Calculations on the reaction O-[C5H13O2Si]* + HfCl4 → O-HfCl3* + [C5H13O2Si]Cl at a full inhibitor layer of trimethoxy(propyl)silane (bound by Si(nPr)(OMe)3 + H* → SiC5H13O2* + CH4O; 2.8 per nm²), less one molecule per cell, on amorphous SiO2 with 4.1 OH per nm² (1.45 nm² cell) with r²SCAN+rVV10 (remark: an unconfirmed saddle; one patch of a glass that a learned potential made; the slab has a lower form) yield a Bader partial charge on the reacting O atom in the transition-state structure of -1.62 e, a Bader partial charge on the reacting Si atom in the transition-state structure of 3.10 e, a Bader partial charge on the reacting Hf atom in the transition-state structure of 2.54 e and a Bader partial charge on the reacting Cl atom in the transition-state structure of -0.70 e.